First-principles data

r²SCAN+rVV10 predicts that triclinic CdC₂O₂N₂H₆I₂ in P1̄, no. 2 has a calculated band-gap energy of 3.42 eV.

r2SCAN meta-GGA predicts that tetragonal GaNi₄La₂Si₃ in P4̄m2, no. 115 has a calculated band-gap energy of 0.00 eV.

r²SCAN+rVV10 gives tetragonal CaLi₂SiSe₄ in I4̄2m, no. 121 a calculated band-gap energy of 2.21 eV.

HSE06 hybrid DFT gives rhombohedral BaSb₂B₂O₇ in R32, no. 155 a calculated band-gap energy of 3.54 eV.